Simulation summary

crystal, symmetry, case, theory, result
Yb4Rh7As6, Im-3m, "neutral Yb vacancy, 34-atom cell, from the pure elements", PET-OMat-S (machine-learned potential), formation energy E_f 2.80 eV
titanium molybdenum antimonide (Ti₂MoSb), P4/mmm, -, optB88-vdW, "near-Fermi-level density of states (DOS, window half-width ≈ 0.2 eV) 0.855 states/eV per atom; mean magnitude of the group velocity on the Fermi surface 2.991 10⁵ m/s"